| crystal | space group | system | functional | result | observed |
|---|---|---|---|---|---|
| orthorhombic Zr18B36C | Cmmm | spin polarisation off | r²SCAN | mean atomic volume 10.3 Å³/atom | - |
| FeB-type TiSi | - | P_i defect | r²SCAN | binding energy of an extra phosphorus atom to the host lattice -2.82 eV; ΔV_rel(P_i) 16.5 Å^3; total magnetic moment of the cell with one extra P atom relative to the pristine cell 0.00 μB | - |
| monoclinic CuSn2Sb3 | Cc | - | a learned potential, on slabs that it relaxed and DFT didn't | area-weighted surface energy of the Wulff shape (MLIP-relaxed slabs, no DFT relaxation) 0.67 J m-2; surface area share of the dominant form in the equilibrium morphology (slabs relaxed by ML potential, not DFT) 15 %; equilibrium crystal shape (ECS) flatness (slabs relaxed by ML potential, not DFT) 1.015; equilibrium morphology elongation (slabs optimised with an ML potential, not with DFT) 1.02; Wulff shape sphericity (MLIP-relaxed slabs, no DFT relaxation) 0.98 | - |
| Ta4CoBe | P4/mcc | - | r²SCAN | net magnetization 0.00 μ_B/atom | - |
| LiCdInSe3 | Cm | - | r2SCAN+rVV10 | ionisation energy of a hydrogen-like donor 32.0 meV; hydrogenic donor radius 25.1 Å; static dielectric constant for point-charge screening 9.0 | - |
| orthorhombic Mo12(CN)N8 | Imm2 | spin polarisation off | r²SCAN | mass per unit volume 9.01 g/cm³; atomization energy per atom 5.48 eV atom⁻¹; DOS(EF) 0.424 per eV per atom | - |
| hexagonal MgMoN2 | P6_3/mmc | - | HSE06 | valence-band Nv*K* at the HSE06 level 1.2; smallest principal hole effective mass (HSE06) 0.33 m_0; HSE06 hole effective mass along the heaviest direction 1.01 m_0; minimum vertical separation between the two highest valence bands near the VBM (HSE06) 0.77 eV; assured hole Fermi surface complexity factor (HSE06) 1.2; assured hole density-of-states effective mass (HSE06) 0.47 m_0 | - |
| Mn3Ni7Ge2 | I4/mmm | - | r²SCAN | formation enthalpy -0.26 eV atom⁻¹ | - |
| tetragonal BiSc4Te3 | I4/mmm | - | r²SCAN | mass per unit volume 6.19 g/cm³; E_hull (compound itself excluded from the hull) 60 meV/atom; atomization energy per atom 4.32 eV atom⁻¹; DOS(EF) 0.64 per eV per atom | - |
| Mg5Rh6Sb | Immm | - | r2SCAN+rVV10 | mean atomic volume 14.8 Å³/atom | - |
| (110) cubic Sc3TlN surface | Pm-3m | - | r²SCAN | E_surf 1.79 J m-2 | - |
| c-Zr3N4 | I-43d | - | r²SCAN | mass per unit volume 7.04 g/cm³; E_hull (compound itself excluded from the hull) 61 meV/atom; atomization energy per atom 6.92 eV atom⁻¹ | density = 7.15 g/cm³ (cubic (c-Zr3N4)) |